Computed values

Task: estimate the r2SCAN+rVV10 result for a C atom (in C5H16NSi2; bonded to 3 H and Si; one of 5 alike) of reacted SiMe3(NHSiMe3) (split into C5H16NSi2 (on N and Si) and CH3 (on Si)) on bare β-Si3N4(0001) (coverage 0.67 per nm²) (remark: the surface is metastable, as it has a lower form; other products may be lower).
Answer: minimum bond distance r_min(C–H) 1.09 Å, longest C–H bond length 1.10 Å, C-Si bond distance 1.86 Å and z − z(top heavy atom of the adsorbate-free surface) 2.3 Å

Task: estimate the hybrid DFT (HSE06) result for interstitial O in amorphous In-Ga oxide (In:Ga = 1:2) (mean over 3 sites with 2 In + 1 Ga around the defect's anion, Fermi level at the conduction band minimum, against ½O2) (remark: a learned potential made the glass; not checked against measurements, and a related check on crystals missed).
Answer: defect formation energy E^f[X^q] for q = -2 -1.45 eV

Task: estimate the DFT (r2SCAN) result for diffusion of the pair of substitutional Si and a vacancy on Ni sites along the Σ9 (221)[1-10] symmetric tilt grain boundary in CsCl-type NiAl (remark: not checked against measurements; a path might leave an antisite behind; the defect's lowest form includes an antisite, and might come apart; a lower path may exist).
Answer: lowest-direction migration energy relative to bulk -0.12 eV and migration barrier in the easiest direction minus the bulk's, plus the segregation energy -1.90 eV

Task: estimate the r2SCAN+rVV10 result for the reaction Ge2H5* → GeH2* + GeH3* (decomposition of an adsorbed fragment; the group's GeH3 moves to a surface Si atom that is bonded to its site, and its Ge atom bonds to a surface Si atom that is bonded to its site) at neighbouring atoms of two dimers in one row (Si-Ge2H5 and Si-H) on otherwise bare Si(001)-(2×1) (surface cell area 2.36 nm²) (remark: this method missed its lab check on barriers; a state with two lone dangling bonds may have a lower, spin-polarized form; other bonds change too; the reference surface relaxed to a lower form).
Answer: reaction barrier 0.76 eV

Q: What does PBEsol (partly with r2SCAN force constants) + T-matrix give for the point defect P_{Ge} in tetragonal GeO2 (charge state +1) (remark: not checked against measurements; the defect's scattering is probably a little low; a charged defect's resonance can depend on the cell's size)?
A: The lowest resonance frequency in phonon scattering from the phase shifts, including broad resonances is 5.8 THz.

Q: What does HISS + one-dimensional multiphonon theory with HSE06 coupling give for the V_{Si}-As_{Si} complex in 4H-SiC (h and k Si sites, moment 1 μB for q = -2 and 0 μB for q = -3, metastable structure for q = -2) (remark: such values missed their lab check badly, and real capture can be far faster)?
A: The direct multiphonon-emission cross section for conduction-band electron capture at 300 K, q = -2 is 2.8e-20 cm².

Task: estimate the r2SCAN with half a core hole result for an O atom (neighbours Ga at 1.83 Å (which has 4 O), Zn at 1.93 Å (5 O), In at 2.25 Å (6 O)) in amorphous In-Ga-Zn-O (In:Ga:Zn = 2:1:1) (defect-free quenched configuration #8, spectral broadening 1 eV, measured ZnO peak used as the energy calibration standard) (remark: such values missed their lab check; a learned potential made the glass).
Answer: O K-edge absorption onset at a cross section of 0.25 Mb 532.02 eV, O K-edge XAS centroid (528–548 eV) 538.68 eV, O K-edge NEXAFS peak position (1st of 2) 535.0 eV and E_peak (O K-edge XAS, 2nd of 2 peaks) 542.0 eV

Task: estimate the RPBE on r2SCAN geometries result for the point defect Fe_{Re} in Re in P63/mmc (remark: not checked against measurements).
Answer: dissolution energy of Fe, referenced to bulk Fe 0.28 eV

Q: What does r2SCAN ΔSCF on r2SCAN+rVV10 geometries give for a C atom (bonded to O and 2 C; one of 2 alike) of intact adsorbed acetylacetone (enol) on fluorinated wurtzite ZnO(10-10), with 11.9 F per nm² (coverage 0.75 per nm²) (remark: not checked against measurements; the surface is metastable, as it has a lower form; at best metastable, as a reacted form is lower; a bond of the surface opens)?
A: The initial-state part of the C 1s shift (relative to C bonded to O and 2 C in gaseous Hacac, C-O 1.25 Å, C-C 1.43 to 1.50 Å) is 2.28 eV.

Task: estimate the harmonic transition-state theory on rev-vdW-DF2 result for the reaction (CH3)3CNH2* → CH3C(CH2)(CH3)NH2* + H* on Ru(0001) precovered with 1.3 COD per nm² (1.59 nm² cell, cod: 1,5-cyclooctadiene) (remark: this method missed its lab check on clean surfaces' barriers; may be too fast, as any rise to the separated fragments isn't counted).
Answer: log10(kf/s⁻¹) at 200 °C 6.7, log10(kf/s⁻¹) at 300 °C 7.7 and log10(kf/s⁻¹) at 400 °C 8.5

Task: estimate the hybrid DFT (HSE06) result for the point defect Au_{C} in C in Fd-3m (charge +1, spin 1, about C3v symmetry, nucleus: C with 4 C at 1.52 to 1.55 Å, 3.94 Å from the atom with the most spin, mean of 6 alike).
Answer: smallest-magnitude principal component of the carbon-13 HFC tensor 14.3 MHz, A(¹³C) principal value (second largest in magnitude) 14.3 MHz, largest-magnitude principal component of the carbon-13 HFC tensor 21.0 MHz and core polarisation term of the ¹³C isotropic HFCC -1.96 MHz

Q: What does optB86b-vdW give for an antiparallel bilayer of CdI2-type ZnI2 midway between AbC AcB and AbC BaC stacking (stacking sequence read from the bottom up, capital letters denote anions) (remark: not checked against measurements; sensitive to the choice of valence shells)?
A: The total energy relative to the AbC AcB stacking is 15.66 meV per unit cell and the interlayer distance between facing atomic planes is 3.613 Å.

Task: estimate the RPBE//r2SCAN+rVV10 result for the etch step (*O)3Si(OH) + HF(g) → (*O)2SiF(OH) + *OH (HF breaking the Si-O back bond) on a-SiO2 (1.4 free OH nm⁻²) (initial d(Si-O) = 1.62, 1.63, 1.65, 1.66 Å at the reacting Si, 1.66 Å bond broken, cell area 1.45 nm²) (remark: r2SCAN+rVV10 missed its lab check on barriers; one patch of a glass that a learned potential made; one site of one small amorphous model; the surface is metastable, as it has a lower form).
Answer: Ea (from the adsorbed state) 0.98 eV

Task: estimate the optB88-vdW//rev-vdW-DF2 result for the dissociation of adsorbed HCHO into adsorbed HCO and H on Mo(110) with 1.7 preadsorbed ethylbenzene molecules per nm² (1.75 nm² cell, PhEt: ethylbenzene) (remark: the same calculation in rev-vdW-DF2 missed its lab check on clean surfaces' barriers; the search may have missed a lower arrangement of the layer; any barrier to entering the layer is left out).
Answer: ETS relative to the gas-phase reactant -1.91 eV

Q: What does HSE06 + one-dimensional multiphonon theory give for the point defect Pb_{Zn} in zinc-blende ZnS in F-43m (net magnetization 0 μB (q = +2), 1 μB (q = +1)) (remark: other routes probably dominate; such values missed their lab check badly, and real capture can be far faster)?
A: The hole capture cross-section σp at 300 K via direct multiphonon emission, defect charge q = +1 before capture is 1.7e-21 cm², the hole capture cross-section σp at 150 K via direct multiphonon emission, defect charge q = +1 before capture is 3.3e-22 cm², the hole capture cross-section σp at 450 K via direct multiphonon emission, defect charge q = +1 before capture is 3.2e-21 cm², the Cp (300 K, direct multiphonon capture, defect charge q = +1 before capture) is 1.9e-14 cm³/s and the thermal activation energy of σp near 300 K, hole capture by the defect in charge state +1 is 0.05 eV.

Task: estimate the DFT (r2SCAN) result for the 11 non-hydroxyl O atoms (those within 4 Å of the defect) at interstitial H (charge -1; as a hydroxyl; nearest metals Zn at 2.4 Å, In at 2.6 Å, Ga at 2.6 Å, In at 2.7 Å and In at 2.9 Å) in amorphous In-Ga-Zn-O (In:Ga:Zn = 3:1:1) (remark: not checked against measurements; a learned potential made the glass; metals trap two of the electrons, and in HSE06 such forms are almost never as stable as charge +1; includes a lasting rearrangement of the glass; without the cell's charged background, about 0.2 eV higher per unit of positive charge).
Answer: average O 1s XPS binding-energy shift (initial-state approximation, referenced to the same atoms without the defect) 0.03 eV